First-principles data

Mg2ZnN2 (#12) | DFT-r2SCAN (remark: doubtful) | hole effective mass mh* harmonically averaged over directions 1.592 m_0
MgCdZnS3 (#44) | DFT-r2SCAN | hole effective mass mh* harmonically averaged over directions 0.541 m_0
Ag2Ga2GeO6 (#12) | revTPSS | hole effective mass mh* harmonically averaged over directions 1.830 m_0
CaPb2Br6 (C2/m) | r2SCAN+rVV10 (remark: doubtful) | hole effective mass mh* harmonically averaged over directions 1.509 m_0
Mg3Se2S (#6) | DFT-r2SCAN (remark: doubtful) | hole effective mass mh* harmonically averaged over directions 0.693 m_0
Cs4ClF3 (#221) | DFT-PBEsol | hole effective mass mh* harmonically averaged over directions 1.758 m_0 | G_Hill 8.80 GPa | E_VRH 23.01 GPa | ω_max(Γ) of the simulation cell 185.6 cm-1 | νH 0.307 | speed of sound (longitudinal, polycrystalline) 2.756 km/s
ordered Hf0.75Zr0.25Se2 (#1) | WC | hole effective mass mh* harmonically averaged over directions 0.267 m_0 | alloy formation enthalpy from the Pca21 parent compounds ZrSe2 and HfSe2 0.269 meV atom⁻¹
InTe (#166), 2D sheet, layer count 3 | optB86b-vdW | hole effective mass mh* harmonically averaged over directions 1.447 m_0
CuZnGaS3 (#8) | DFT-PBEsol | hole effective mass mh* harmonically averaged over directions 0.377 m_0 | G_Hill 36.02 GPa | E_VRH 94.50 GPa | ω_max(Γ) of the simulation cell 376.9 cm-1 | νH 0.312 | speed of sound (longitudinal, polycrystalline) 5.479 km/s
Zr2Pd2AlSb (#122) | DFT (LDA) | hole effective mass mh* harmonically averaged over directions 0.548 m_0
SnGeO3 (#148), 2D sheet, layer count 2 | DFT-r2SCAN | hole effective mass mh* harmonically averaged over directions 1.883 m_0
ordered ZnS0.4Se0.2Te0.4 (#8) | r2SCAN+rVV10 (remark: doubtful) | hole effective mass mh* harmonically averaged over directions 0.301 m_0
Mg2VI6 (#12) | HSE06+D3(BJ) | hole effective mass mh* harmonically averaged over directions 2.189 m_0 | largest local spin magnetic moment μ_spin 2.815 μB
K4AuCuAs2 (#12) | vdW-DF-C09 (remark: doubtful) | hole effective mass mh* harmonically averaged over directions 2.045 m_0
Rb2TeBr4I2 (I4/m) | AM05 | hole effective mass mh* harmonically averaged over directions 1.270 m_0
BaSrMgAs2 (#36) | DFT (LDA) | hole effective mass mh* harmonically averaged over directions 0.764 m_0